β-Ga₂O₃:Mn (C2/m) with [Mn] = 1.6×10²¹ cm⁻³ (4.17% of the Ga sites), periodically repeated neutral dopants, site with 6 O neighbors and point symmetry m, r2SCAN lattice constants of the pristine host, no SOC by r2SCAN (remark: not checked against measurements; another form is close in energy, and other methods may prefer it) => calculated average energy of the third-lowest majority-spin impurity band within the band gap, referenced to the valence band maximum 2.69 eV, calculated bottom of the third-lowest majority-spin impurity band in the gap (above the valence band edge) 2.61 eV, calculated top of the third-lowest majority-spin impurity band in the gap (above the valence band edge) 2.75 eV, third-lowest in-gap impurity band occupancy, majority channel 0.0 %, share on Mn of the third-lowest majority-spin impurity band in the gap 65 %, share on Mn's neighbors of the third-lowest majority-spin impurity band in the gap 26 %
Be-doped 4H-SiC (P6₃mc, 3.0×10²¹ cm⁻³, 6.25% of C sites substituted), neutral dopants periodically arranged on quasi-cubic sites (4 Si neighbors, symmetry 3m), undoped lattice constants from r2SCAN, SOC omitted by TASK on r2SCAN geometries (remark: not checked against measurements; another form is close in energy, and other methods may prefer it; the valence band edge is ill-defined) => calculated average energy of the third-lowest majority-spin impurity band within the band gap, referenced to the valence band maximum 1.49 eV, calculated bottom of the third-lowest majority-spin impurity band in the gap (above the valence band edge) 0.83 eV, calculated top of the third-lowest majority-spin impurity band in the gap (above the valence band edge) 2.26 eV, third-lowest in-gap impurity band occupancy, majority channel 33 %, share on Be of the third-lowest majority-spin impurity band in the gap 29 %, share on Be's neighbors of the third-lowest majority-spin impurity band in the gap 36 %